Calculated properties

A (21-30) slab of hexagonal MoO₃ (molybdic oxide) in P-62m was studied in r²SCAN (remark: may be polar), where its surface energy equals 0.5 J/m2.

Within r²SCAN, triclinic NbMo₆S₈ in P-1 is found to have a bulk modulus of 67 GPa.